DFT results

Ti3InN(100)/SrNbO3(010) by r²SCAN+rVV10 => interfacial work of separation 4.12 J/m2, shortest distance across the interface 1.99 Å, work function difference (Ti3InN minus SrNbO3) 1.65 eV
Na(100)/YbSi2(11-20) by r²SCAN+rVV10 => interfacial work of separation 0.894 J/m2, shortest distance across the interface 2.95 Å